Simulation summary

Compound; Space group; System; Functional; Remark; Result
rock-salt MgO; -; Cu_Mg center, charge 0, spin 1/2, about D4h symmetry, nucleus: O with 1 Cu at 2.03 Å and 5 Mg at 2.11 to 2.17 Å, 2.03 Å from the atom with the most spin, mean of 2 alike; PBEsol on HSE06 geometries; -; "isotropic ¹⁷O hyperfine coupling a -36.3 MHz; axial ¹⁷O hyperfine coupling b (A∥ = a + 2b) -17.9 MHz; quadrupole coupling eQVzz/h of ¹⁷O -3.42 MHz; net spin on the atom (in its Voronoi cell) 0.108 electrons"
hafnon (HfSiO4); -; (B_Si–Ti_Hf) defect complex, charge 0, spin 1/2, about Cs symmetry, nucleus: O with 1 Si at 1.62 Å, 1 Hf at 2.09 Å and 1 Ti at 2.26 Å, 2.67 Å from the atom with the most spin, mean of 2 alike; r2SCAN on HSE06 geometries; "a lower, rearranged state exists; in a test radical the isotropic part was over 25% off the all-electron value"; "isotropic ¹⁷O hyperfine coupling a -4.86 MHz; axial ¹⁷O hyperfine coupling b (A∥ = a + 2b) -4.06 MHz"
monoclinic HfO2; P21/c; Si on Hf's site next to Si on Hf's site, charge -1, spin 1/2, about C1 symmetry, nucleus: O with 3 Hf at 2.09 to 2.15 Å, 2.75 Å from the atom with the most spin; DD-PBE0 on HSE06 geometries; this charge is never the stable one; "isotropic ¹⁷O hyperfine coupling a -56.9 MHz; axial ¹⁷O hyperfine coupling b (A∥ = a + 2b) -6.85 MHz; quadrupole coupling eQVzz/h of ¹⁷O 0.65 MHz; net spin on the atom (in its Voronoi cell) 0.066 electrons"
theta-Al2O3; C2/m; F on O's site next to Mg on Al's site, charge +1, spin 1/2, on the O site with 3 Al at a mean 1.83 Å and the Al site with 6 O at a mean 1.93 Å, about C1 symmetry, nucleus: O with 2 Al at 1.83 to 1.98 Å and 1 Mg at 2.10 Å, with the most spin; DD-PBE0 on HSE06 geometries; HSE06, which gave the structure, may spread the hole too far; "isotropic ¹⁷O hyperfine coupling a -59.1 MHz; axial ¹⁷O hyperfine coupling b (A∥ = a + 2b) -129 MHz; quadrupole coupling eQVzz/h of ¹⁷O -14.9 MHz; net spin on the atom (in its Voronoi cell) 0.863 electrons"
cubic Y2O3; Ia-3; Al on Y's site next to Hf on Y's site, charge 0, spin 1/2, on the Y site with 6 O at a mean 2.28 Å and the Y site with 6 O at a mean 2.28 Å, about C1 symmetry, nucleus: O with 1 Hf at 2.08 Å and 3 Y at 2.27 to 2.33 Å, 4.16 Å from the atom with the most spin; PBEsol on HSE06 geometries; -; "isotropic ¹⁷O hyperfine coupling a -13.0 MHz; axial ¹⁷O hyperfine coupling b (A∥ = a + 2b) -1.97 MHz; quadrupole coupling eQVzz/h of ¹⁷O -0.88 MHz; net spin on the atom (in its Voronoi cell) 0.048 electrons"
α-quartz GeO2; -; (Al_Ge–N_O) defect complex, charge +1, spin 1/2, about C1 symmetry, nucleus: O with 2 Ge at 1.72 to 1.75 Å, 3.0 Å from the atom with the most spin; DD-PBE0 on HSE06 geometries; -; "isotropic ¹⁷O hyperfine coupling a -3.83 MHz; axial ¹⁷O hyperfine coupling b (A∥ = a + 2b) -2.34 MHz; quadrupole coupling eQVzz/h of ¹⁷O -8.19 MHz; net spin on the atom (in its Voronoi cell) 0.011 electrons"
HfZrO4; Pc; (Mg_Hf–V_O) defect complex, polar orthorhombic phase, Hf and Zr in alternate (001) planes, charge +1, spin 1/2, on the O site with 2 Hf and 1 Zr at a mean 2.11 Å, about C1 symmetry, nucleus: O with 2 Zr at 2.15 to 2.26 Å and 1 Mg at 2.21 Å, with the most spin; PBEsol on HSE06 geometries; this charge is never the stable one; "isotropic ¹⁷O hyperfine coupling a -23.9 MHz; axial ¹⁷O hyperfine coupling b (A∥ = a + 2b) -89.7 MHz; quadrupole coupling eQVzz/h of ¹⁷O -9.47 MHz; net spin on the atom (in its Voronoi cell) 0.606 electrons"
monoclinic ZrO2; P2_1/c; (Cl_O–N_O) defect complex, charge -1, spin 1/2, on the O site with 4 Zr at a mean 2.21 Å and the O site with 3 Zr at a mean 2.09 Å, about C1 symmetry, nucleus: O with 4 Zr at 2.10 to 2.31 Å, 2.1 Å from the atom with the most spin; PBEsol on HSE06 geometries; -; "isotropic ¹⁷O hyperfine coupling a 2.30 MHz; axial ¹⁷O hyperfine coupling b (A∥ = a + 2b) -5.73 MHz; quadrupole coupling eQVzz/h of ¹⁷O -0.36 MHz; net spin on the atom (in its Voronoi cell) 0.065 electrons"
rutile TiO2; P42/mnm; vacancy of O, charge 0, spin 1, about C1 symmetry, nucleus: O with 3 Ti at 1.87 to 2.00 Å, 9.32 Å from the atom with the most spin; PBEsol on HSE06 geometries; -; "isotropic ¹⁷O hyperfine coupling a 2.44 MHz; axial ¹⁷O hyperfine coupling b (A∥ = a + 2b) -1.13 MHz; net spin on the atom (in its Voronoi cell) 0.013 electrons"
alpha-quartz SiO2; -; (Hf_Si–N_O) defect complex, charge +1, spin 1, about C1 symmetry, nucleus: O with 2 Si at 1.60 to 1.62 Å, 2.62 Å from the atom with the most spin; r2SCAN on HSE06 geometries; in a test radical the isotropic part was over 25% off the all-electron value; "isotropic ¹⁷O hyperfine coupling a -10.8 MHz; axial ¹⁷O hyperfine coupling b (A∥ = a + 2b) -2.93 MHz"
beta-Ga2O3; C2/m; Be on Ga's site, charge +1, spin 1, on the Ga site with 4 O at a mean 1.84 Å, about C1 symmetry, nucleus: O with 1 Be at 1.79 Å and 2 Ga at 2.15 to 2.18 Å, with the most spin; HSE06; a lower, rearranged state exists; "isotropic ¹⁷O hyperfine coupling a -27.9 MHz; axial ¹⁷O hyperfine coupling b (A∥ = a + 2b) -65.9 MHz; quadrupole coupling eQVzz/h of ¹⁷O -14.1 MHz; field-gradient asymmetry η 0.17; net spin on the atom (in its Voronoi cell) 0.928 electrons; net s spin on the atom (in its PAW sphere) 0.014 electrons"